DFT results

bond scission of adsorbed CF2 that gives CF* and F* on rhodium (100)
functional: harmonic transition-state theory on rev-vdW-DF2
remark: this method missed its lab check on barriers
log10 of the forward rate constant in s⁻¹ (200 °C): 9.6
log10 of the forward rate constant in s⁻¹ (300 °C): 10.1
log10 of the forward rate constant in s⁻¹ (400 °C): 10.5
log10 of the backward rate constant in s⁻¹ (300 °C, per site at unit coverages): 2.0

reaction (CH3)2NNH2* → N(CH3)2* + NH2* on Ru(0001) precovered with 1.9 (Cp) per nm², 1.59 nm² of surface per periodic cell
functional: harmonic transition-state theory on rev-vdW-DF2
remark: this method missed its lab check on clean surfaces' barriers; may be too fast, as any rise to the separated fragments isn't counted
log10 of the forward rate constant in s⁻¹ (200 °C): 9.8
log10 of the forward rate constant in s⁻¹ (300 °C): 10.4
log10 of the forward rate constant in s⁻¹ (400 °C): 10.8

the reaction cod* → cyclo[CCH2CH2CHCHCH2CH2CH]* + H* on Ir(100), cod: 1,5-cyclooctadiene
functional: harmonic transition-state theory on optB88-vdW//rev-vdW-DF2
remark: the same calculation in rev-vdW-DF2 missed its lab check on barriers
log10 of the forward rate constant in s⁻¹ (200 °C): 8.5
log10 of the forward rate constant in s⁻¹ (300 °C): 9.3
log10 of the forward rate constant in s⁻¹ (400 °C): 9.9
log10 of the backward rate constant in s⁻¹ (300 °C, per site at unit coverages): 7.2
log10 of the reaction probability per collision from the gas (300 °C): 0.0

reaction Cu(iPr-amd)* + H* → Cu* + HiPr-amd* on Al-terminated θ-CuAl2(001) precovered with 16.4 H per nm², 1.83 nm² cell, HiPr-amd: N,N'-diisopropylacetamidine, iPr-amd: N,N'-diisopropylacetamidinate
functional: harmonic transition-state theory on optB88-vdW//rev-vdW-DF2
remark: the same calculation in rev-vdW-DF2 missed its lab check on clean surfaces' barriers; the surface itself rearranges; the layer rearranges into a higher form than its reference, and a lower one may exist; the barrier may be too high, as the path starts above the reactants' lowest state; may include a further rebuilding of the surface; the barrier may be too low, as DFT didn't follow the whole path; may be too fast, as any rise to the separated fragments isn't counted
log10 of the forward rate constant in s⁻¹ (200 °C, per site at unit coverages): -13.2
log10 of the forward rate constant in s⁻¹ (300 °C, per site at unit coverages): -8.5
log10 of the forward rate constant in s⁻¹ (400 °C, per site at unit coverages): -5.2

reaction AlCl* → Al* + Cl* on Al-terminated D023-ZrAl3(110)
functional: harmonic transition-state theory on optB88-vdW//rev-vdW-DF2
remark: the same calculation in rev-vdW-DF2 missed its lab check on barriers
log10 of the forward rate constant in s⁻¹ (200 °C): 9.5
log10 of the forward rate constant in s⁻¹ (300 °C): 10.0
log10 of the forward rate constant in s⁻¹ (400 °C): 10.3
log10 of the backward rate constant in s⁻¹ (300 °C, per site at unit coverages): 7.5
log10 of the reaction probability per collision from the gas (300 °C): 0.0

decomposition of SiH3Cl* to SiH2Cl* + H* over Ni/Si-terminated NiSi(111) in the presence of coadsorbed CH2CHCH2 (1.7 nm⁻²), 1.16 nm² of surface per periodic cell
functional: harmonic transition-state theory on r²SCAN+rVV10//rev-vdW-DF2
remark: the same calculation in rev-vdW-DF2 missed its lab check on clean surfaces' barriers; the barrier may be too low, as DFT didn't follow the whole path
log10 of the forward rate constant in s⁻¹ (200 °C): 13.0
log10 of the forward rate constant in s⁻¹ (300 °C): 13.1
log10 of the forward rate constant in s⁻¹ (400 °C): 13.1
log10 of the backward rate constant in s⁻¹ (300 °C, per site at unit coverages): 2.4
log10 of the reaction probability per collision from the gas (300 °C, if the layer doesn't block it): 0.0

reaction AlH3(N(CH3)3)* → AlH3* + N(CH3)3* on Al/Sc-terminated Al3Sc(111) precovered with 3.4 N(CH3)2 per nm², 1.16 nm² of surface per periodic cell
functional: harmonic transition-state theory on rev-vdW-DF2
remark: this method missed its lab check on clean surfaces' barriers; the layer rearranges into a higher form than its reference, and a lower one may exist; an adsorbed state may be short-lived; only an estimate, as no saddle converged; may be too fast, as any rise to the separated fragments isn't counted
log10 of the forward rate constant in s⁻¹ (200 °C): 9.2
log10 of the forward rate constant in s⁻¹ (300 °C): 10.0
log10 of the forward rate constant in s⁻¹ (400 °C): 10.5

decomposition of surface-bound MoO2I2 to surface-bound MoO2I and I on Mo(110) with 7.1 coadsorbed CH3 per nm², 1.12 nm² of surface per periodic cell
functional: harmonic transition-state theory on optB88-vdW//rev-vdW-DF2
remark: the same calculation in rev-vdW-DF2 missed its lab check on clean surfaces' barriers; the barrier may be too high, as the path starts above the reactants' lowest state; the saddle has no imaginary mode on a rigid slab; DFT didn't follow the whole path; may be too fast, as any rise to the separated fragments isn't counted
log10 of the forward rate constant in s⁻¹ (200 °C): 3.5
log10 of the forward rate constant in s⁻¹ (300 °C): 4.9
log10 of the forward rate constant in s⁻¹ (400 °C): 6.0
log10 of the reaction probability per collision from the gas (300 °C, if the layer doesn't block it): 0.0

reaction CH3* → CH2* + H* on Ru/Si-terminated CsCl-type RuSi(110) precovered with 8.2 CH3 per nm², 0.97 nm² of surface per periodic cell
functional: harmonic transition-state theory on r²SCAN+rVV10//rev-vdW-DF2
remark: the same calculation in rev-vdW-DF2 missed its lab check on clean surfaces' barriers; the surface itself rearranges; the layer rearranges into a higher form than its reference, and a lower one may exist
log10 of the forward rate constant in s⁻¹ (200 °C): 10.8
log10 of the forward rate constant in s⁻¹ (300 °C): 11.1
log10 of the forward rate constant in s⁻¹ (400 °C): 11.4
log10 of the backward rate constant in s⁻¹ (300 °C, per site at unit coverages): 10.3

cleavage of iodine from surface-bound AlH2I, with AlH2 and I both staying adsorbed, on NiAl(100) terminated by aluminum
functional: harmonic transition-state theory on RPBE//rev-vdW-DF2
log10 of the forward rate constant in s⁻¹ (200 °C): 11.5
log10 of the forward rate constant in s⁻¹ (300 °C): 11.6
log10 of the forward rate constant in s⁻¹ (400 °C): 11.7
log10 of the backward rate constant in s⁻¹ (300 °C, per site at unit coverages): 7.1
log10 of the reaction probability per collision from the gas (300 °C): 0.0

elementary step Pt(cod)(ads) + O(ads) → Pt(ads) + cyclo[CH(O)CH2CH2CHCHCH2CH2CH](ads) on Pt(111), cod: 1,5-cyclooctadiene
functional: harmonic transition-state theory on rev-vdW-DF2
remark: this method missed its lab check on barriers; the saddle is only one stage's, and another may be higher; DFT didn't follow the whole path
log10 of the forward rate constant in s⁻¹ (200 °C, per site at unit coverages): -15.0
log10 of the forward rate constant in s⁻¹ (300 °C, per site at unit coverages): -10.3
log10 of the forward rate constant in s⁻¹ (400 °C, per site at unit coverages): -7.1
log10 of the backward rate constant in s⁻¹ (300 °C, per site at unit coverages): 2.6

cleavage of oxygen from surface-bound MoO2Br, with MoOBr and O both staying adsorbed, on Mo5Si3(110) terminated by silicon
functional: harmonic transition-state theory on optB88-vdW//rev-vdW-DF2
remark: the same calculation in rev-vdW-DF2 missed its lab check on barriers; the barrier may be far too high, as the top wasn't joined to the reactant; no saddle, as the path falls straight to the products
log10 of the forward rate constant in s⁻¹ (200 °C): 9.0
log10 of the forward rate constant in s⁻¹ (300 °C): 9.8
log10 of the forward rate constant in s⁻¹ (400 °C): 10.3
log10 of the backward rate constant in s⁻¹ (300 °C, per site at unit coverages): 6.2

decomposition of CH2CCH2* into CH2CCH* and H* over the Mo/Si-terminated (110) facet of MoSi2 in its tetragonal phase
functional: harmonic transition-state theory on optB88-vdW//rev-vdW-DF2
remark: the same calculation in rev-vdW-DF2 missed its lab check on barriers
log10 of the forward rate constant in s⁻¹ (200 °C): 7.9
log10 of the forward rate constant in s⁻¹ (300 °C): 8.9
log10 of the forward rate constant in s⁻¹ (400 °C): 9.6
log10 of the backward rate constant in s⁻¹ (300 °C, per site at unit coverages): 8.8
log10 of the reaction probability per collision from the gas (300 °C): 0.0

the reaction cyclo[C(CH2CH3)CH2CH2CH2CH]* → cyclo[C(CH2CH3)CH2CH2CHCH]* + H* on Al/Ru-terminated RuAl(110)
functional: harmonic transition-state theory on rev-vdW-DF2
remark: this method missed its lab check on barriers
log10 of the forward rate constant in s⁻¹ (200 °C): 10.7
log10 of the forward rate constant in s⁻¹ (300 °C): 11.1
log10 of the forward rate constant in s⁻¹ (400 °C): 11.4
log10 of the backward rate constant in s⁻¹ (300 °C, per site at unit coverages): 6.4
log10 of the reaction probability per collision from the gas (300 °C): 0.0